Calculated properties

[r2SCAN] S segregated at the Σ7 (321)[-111] symmetric tilt grain boundary in fcc Ir, site of lowest segregation energy, one solute atom per 0.83 nm²: shortest S-Ir distance from the solute = 2.27 Å, q_Bader of the S solute = -0.24 e, Voronoi cell volume of the S solute = 15.5 Å³
[r2SCAN] Σ3 (111)[1-10] symmetric tilt CSL boundary in CsCl-type IrAl with Al substituted by S, site of lowest segregation energy, one solute atom per 0.62 nm²: shortest S-Ir distance from the solute = 2.52 Å, shortest S-Al distance from the solute = 2.68 Å, q_Bader of the S solute = -0.58 e, Voronoi cell volume of the S solute = 17.6 Å³